{"formula": "low-density non-crystalline InGaZnO4 (mass density 4.75 g/cm³)", "case": "O atom (bonded to 2 In and 1 Ga; 3.42 Å from the defect) at an O vacancy holding one H (charge +1; as H on metal; the missing O was bonded to 1 In, 1 Ga and 1 Zn; nearest metals Zn at 1.8 Å, Ga at 2.2 Å, In at 2.2 Å, Ga at 3.2 Å and Zn at 3.7 Å)", "xc": "DFT (r2SCAN)", "remark": "such values missed their lab check; a learned potential made the glass", "quadrupole coupling C_Q of ¹⁷O [MHz]": 5.49, "field-gradient asymmetry η": 0.10}